Simulation summary

In2Cs2As3 [C2/m] by DFT-r2SCAN → atomic volume 36 Å^3/atom
WAl [P4/nmm] by DFT-PBEsol → B0 197 GPa
Ti4CN3 [Pm-3m] by DFT-r2SCAN → heat of formation -1.7 eV/atom
AlSbO4 [Cmm2], gap: G0W0, wavelength: 589, thickness: 500 by G0W0@r2SCAN → calculated Eg (G0W0, target gap for shifting the spectrum) 2.34 eV, calculated G₀W₀ gap 2.34 eV